CH3C(CH3)NH on N-terminated ε-TaN(10-11) was studied in rev-vdW-DF2, where its zero-point energy change on adsorption (ΔZPE) equals 0.01 eV, its q_Bader(ads) equals -0.96 e, its adsorbate-induced work function change, one adsorbate per 1.12 nm² equals -0.57 eV and its ω_max of the adsorbate (harmonic) equals 3281 cm-1. SiI2* on the Si-terminated hexagonal MoSi2(10-11) surface was studied in rev-vdW-DF2 (remark: the surface itself rearranges), where its zero-point energy change on adsorption (ΔZPE) equals 0.03 eV, its q_Bader(ads) equals -0.20 e, its adsorbate-induced work function change, one adsorbate per 1.07 nm² equals -0.08 eV and its ω_max of the adsorbate (harmonic) equals 379 cm-1. AlCl_ads on tungsten (110) was studied in rev-vdW-DF2, where its zero-point energy change on adsorption (ΔZPE) equals 0.04 eV, its q_Bader(ads) equals 0.53 e, its adsorbate-induced work function change, one adsorbate per 1.14 nm² equals 0.42 eV and its ω_max of the adsorbate (harmonic) equals 547 cm-1. Al(CH3)3 adspecies on the Al termination of Al3Ta(110) was studied in rev-vdW-DF2 (remark: some starts fell apart, so it may be short-lived), where its zero-point energy change on adsorption (ΔZPE) equals 0.04 eV, its q_Bader(ads) equals -0.85 e, its adsorbate-induced work function change, one adsorbate per 1.4 nm² equals -0.19 eV and its ω_max of the adsorbate (harmonic) equals 2992 cm-1. CH3CH(CH3)OH_ads on rhodium (111) was studied in rev-vdW-DF2, where its zero-point energy change on adsorption (ΔZPE) equals 0.01 eV, its q_Bader(ads) equals 0.06 e, its adsorbate-induced work function change, one adsorbate per 1.01 nm² equals -0.95 eV and its ω_max of the adsorbate (harmonic) equals 3495 cm-1. Ru(C6H6)(chd) adsorbed on Ru(10-11) (chd: 1,3-cyclohexadiene) was studied in rev-vdW-DF2, where its zero-point energy change on adsorption (ΔZPE) equals -0.06 eV, its q_Bader(ads) equals -0.10 e, its adsorbate-induced work function change, one adsorbate per 1.59 nm² equals -1.15 eV and its ω_max of the adsorbate (harmonic) equals 3078 cm-1. CO2 adsorbed on the Al-terminated θ-CuAl2(001) surface was studied in rev-vdW-DF2, where its zero-point energy change on adsorption (ΔZPE) equals 0 eV, its q_Bader(ads) equals -1.83 e, its adsorbate-induced work function change, one adsorbate per 1.46 nm² equals 0.13 eV and its ω_max of the adsorbate (harmonic) equals 1273 cm-1. CH3C(O)CHCCH2 adsorbed on Si-terminated IrSi(011) (axes b < a < c) was studied in rev-vdW-DF2, where its zero-point energy change on adsorption (ΔZPE) equals 0.07 eV, its q_Bader(ads) equals -1.46 e, its adsorbate-induced work function change, one adsorbate per 1.57 nm² equals -0.28 eV and its ω_max of the adsorbate (harmonic) equals 3044 cm-1. AlCl2F adspecies on the Al termination of Al3Ti(110) was studied in rev-vdW-DF2, where its zero-point energy change on adsorption (ΔZPE) equals 0.01 eV, its q_Bader(ads) equals -1.20 e, its adsorbate-induced work function change, one adsorbate per 1.4 nm² equals 0.53 eV and its ω_max of the adsorbate (harmonic) equals 463 cm-1. adsorbed CH2CHNH2 on Ni–Si-terminated NiSi(010) (lattice constants ordered b < a < c) was studied in rev-vdW-DF2, where its zero-point energy change on adsorption (ΔZPE) equals 0.1 eV, its q_Bader(ads) equals -1.14 e, its adsorbate-induced work function change, one adsorbate per 1.16 nm² equals -0.73 eV and its ω_max of the adsorbate (harmonic) equals 3338 cm-1. SiH2I2 adsorbate on Ru/Si-terminated RuSi(110) in the CsCl structure was studied in rev-vdW-DF2, where its zero-point energy change on adsorption (ΔZPE) equals -0.06 eV, its q_Bader(ads) equals 0.00 e, its adsorbate-induced work function change, one adsorbate per 0.97 nm² equals -0.02 eV and its ω_max of the adsorbate (harmonic) equals 1747 cm-1. Within rev-vdW-DF2, Co(Me-amd)2 adsorbed on Co(0001) (Me-amd: N,N'-dimethylacetamidinate) is found to have a zero-point energy change on adsorption (ΔZPE) of 0.06 eV, a q_Bader(ads) of -0.65 e, an adsorbate-induced work function change, one adsorbate per 1.33 nm² of -1.70 eV and an ω_max of the adsorbate (harmonic) of 3033 cm-1. Within rev-vdW-DF2, CH3C(CH3)NH_ads on molybdenum (110) is found to have a zero-point energy change on adsorption (ΔZPE) of -0.02 eV, a q_Bader(ads) of -0.85 e, an adsorbate-induced work function change, one adsorbate per 1.12 nm² of -0.53 eV and an ω_max of the adsorbate (harmonic) of 3207 cm-1. Within rev-vdW-DF2, SiCl3CH3 surface species on an WSi2(112) slab (tetragonal, Si-terminated) is found to have a zero-point energy change on adsorption (ΔZPE) of 0.01 eV, a q_Bader(ads) of -0.03 e, an adsorbate-induced work function change, one adsorbate per 1.24 nm² of 0.02 eV and an ω_max of the adsorbate (harmonic) of 3033 cm-1. CH3N(CH3)CH2CH2NCH2 adsorbed on Si-terminated CoSi2(111) was studied in rev-vdW-DF2, where its zero-point energy change on adsorption (ΔZPE) equals 0.11 eV, its q_Bader(ads) equals -1.16 e, its adsorbate-induced work function change, one adsorbate per 1.12 nm² equals -1.62 eV and its ω_max of the adsorbate (harmonic) equals 3044 cm-1. Within rev-vdW-DF2, SiI4 adsorbed on Si-terminated ZrSi2(021) (axes c < a < b) (remark: some starts fell apart, so it may be short-lived) is found to have a zero-point energy change on adsorption (ΔZPE) of 0 eV, a q_Bader(ads) of -0.61 e, an adsorbate-induced work function change, one adsorbate per 0.92 nm² of 0.18 eV and an ω_max of the adsorbate (harmonic) of 310 cm-1. Within rev-vdW-DF2, CH2CHOH adsorbed on Ni(111) is found to have a zero-point energy change on adsorption (ΔZPE) of -0.02 eV, a q_Bader(ads) of -0.15 e, an adsorbate-induced work function change, one adsorbate per 0.85 nm² of -0.48 eV and an ω_max of the adsorbate (harmonic) of 3418 cm-1. Within rev-vdW-DF2, Si2Cl6 adspecies on the Si termination of C54 TiSi2(111) is found to have a zero-point energy change on adsorption (ΔZPE) of 0.02 eV, a q_Bader(ads) of -0.08 e, an adsorbate-induced work function change, one adsorbate per 1.36 nm² of -0.04 eV and an ω_max of the adsorbate (harmonic) of 581 cm-1. Within rev-vdW-DF2, NH3_ads on platinum (111) is found to have a zero-point energy change on adsorption (ΔZPE) of 0.12 eV, a q_Bader(ads) of 0.27 e, an adsorbate-induced work function change, one adsorbate per 1.29 nm² of -0.90 eV and an ω_max of the adsorbate (harmonic) of 3440 cm-1. Within rev-vdW-DF2, SiH2Cl2 adsorbed on Si-terminated NbSi2(10-12) (remark: some starts fell apart, so it may be short-lived) is found to have a zero-point energy change on adsorption (ΔZPE) of -0.04 eV, a q_Bader(ads) of -0.66 e, an adsorbate-induced work function change, one adsorbate per 1.53 nm² of 0.16 eV and an ω_max of the adsorbate (harmonic) of 1441 cm-1. Within rev-vdW-DF2, the cyclic surface species cyclo[CH2CH2CH2CHCH] on the mixed aluminum/nickel-terminated NiAl(110) face is found to have a zero-point energy change on adsorption (ΔZPE) of 0.01 eV, a q_Bader(ads) of -0.04 e, an adsorbate-induced work function change, one adsorbate per 0.94 nm² of -0.62 eV and an ω_max of the adsorbate (harmonic) of 3087 cm-1. Within rev-vdW-DF2, TaBr4 adspecies on the Si termination of TaSi2(10-12) is found to have a zero-point energy change on adsorption (ΔZPE) of 0.01 eV, a q_Bader(ads) of -0.95 e, an adsorbate-induced work function change, one adsorbate per 1.53 nm² of 0.12 eV and an ω_max of the adsorbate (harmonic) of 168 cm-1. Within rev-vdW-DF2, Si2Cl6(ads) on PtSi(011) (b < a < c setting) with outermost Si layer is found to have a zero-point energy change on adsorption (ΔZPE) of 0.02 eV, a q_Bader(ads) of -0.06 e, an adsorbate-induced work function change, one adsorbate per 1.58 nm² of -0.11 eV and an ω_max of the adsorbate (harmonic) of 590 cm-1. Ir(Me-amd)(CO)2 adsorbed on Al/Ir-terminated IrAl(110) (Me-amd: N,N'-dimethylacetamidinate) was studied in rev-vdW-DF2, where its zero-point energy change on adsorption (ΔZPE) equals 0.04 eV, its q_Bader(ads) equals -1.07 e, its adsorbate-induced work function change, one adsorbate per 1.79 nm² equals -0.59 eV and its ω_max of the adsorbate (harmonic) equals 3086 cm-1.